When EuB2S4 [P2_1/c, No. 14] is calculated with r2SCAN meta-GGA, the mean Bader basin volume (Eu) is 20.8 Å³, the mean Bader basin volume (B) is 3.6 Å³ and the mean Bader basin volume (S) is 25.5 Å³.